First-principles data

Formula, Symmetry, Case, Functional, Remark, Enthalpy of formation [eV per atom]
CsKMoOF5, Imm2, -, HSE06, -, -2.8
trigonal Mg2Al2S3Te2, "P-3m1, #164", "two-dimensional (2D) nanosheet, 1 ML", r2SCAN+rVV10, doubtful: it includes the strain energy of another functional's geometry, -1.2
hexagonal Zr6CuAs2, "P-62m, #189", -, PBEsol, -, -0.7
monoclinic Y4AlCl5, "C2/m, #12", -, PET-MAD-S 1.6 (machine-learned potential), -, -1.8
Hf5S5Se3Te2, Cm, -, r²SCAN, doubtful: it includes the strain energy of another functional's geometry, -1.6
V3Nb2Cr2, C2/m, -, r²SCAN, -, 0.1
half-Heusler CaAuBi, -, -, r²SCAN, -, -0.8
monoclinic In5GaP6, "C2, #5", -, r2SCAN+D3(BJ), -, -0.4
tetragonal MoRh2Al, "P4/mmm, #123", -, r2SCAN+D3(BJ)+SOC, -, -0.7
monoclinic Pd4AuIn, "C2/m, #12", -, r²SCAN, -, -0.4
monoclinic Na3Ag2AuC6, "C2/m, #12", -, HSE06, -, 0.3
trigonal Ta4W2Mo3, "P-3m1, #164", -, HSE06, -, -0.2
trigonal MgYAl4, "P-3m1, #164", -, PBEsol, -, -0.3
Cs3AgAuI, C2/c, -, HSE06, -, -0.6
rhombohedral In4Bi3SbS8, "R-3m, #166", -, MACE-MPA-0 (machine-learned potential), -, -0.3
monoclinic ordered Zr0.5Ti0.5SnTe4, "C2/m, #12", -, rev-vdW-DF2, -, -0.4